Computed values

1. monoclinic Na<sub>2</sub>H<sub>2</sub>OTe (space group Pm, No. 6): DFT-r2SCAN CBM effective mass 0.31 m_0
2. tetragonal SnCdMg<sub>2</sub>O<sub>4</sub> (space group P4mm, No. 99): DFT-r2SCAN computed direct gap E<sub>g</sub>,dir 1.474 eV
3. orthorhombic Zn<sub>2</sub>SrSi<sub>2</sub> (space group Imm2, No. 44): DFT-PBE N(E) within ~0.2 eV of E<sub>F</sub> 0.247 states/eV per atom
4. Ga5InN6 (space group P3m1), +0.5% biaxial strain in the (0001) plane: DFT-PBE atomic volume 12.5 Å³/atom